When the neutral La<sub>Zr</sub> defect in LaZrAs (space group P4/nmm) (24-atom cell) is calculated with PBEsol, the DOS near E<sub>F</sub> (about ±0.4 eV) is 0.915 states/eV per atom.
We ran r2SCAN on the K<sub>Sr</sub> defect (11-fold site) in Sr<sub>3</sub>Sn<sub>4</sub>Sb (space group I4/mcm) (1 in 12) and found that its unit-cell parameter a is 8.979 Å, its c-axis length is 12.86 Å, its mean distance between the dopant and its 11 nearest neighbours is 3.734 Å and its relative change in volume per atom is 0.634 %.